At the HSE06 on r²SCAN geometries level, a Zn atom (neighbours O at 1.84, 1.86, 2.07 and 2.13 Å; nearest metal Zn at 3.13 Å; 2.41 Å from the defect) at interstitial H (charge +1; as a hydroxyl; nearest metals Zn at 2.4 Å, Zn at 2.5 Å, In at 2.7 Å, Ga at 3.5 Å and In at 3.6 Å) in InGaZnO₄ in a low-density amorphous state at 5.24 g/cm³ (remark: such values missed their lab check; a learned potential made the glass) shows a ⁶⁷Zn quadrupolar coupling constant C_Q of -35.6 MHz and a η (EFG) of 0.41.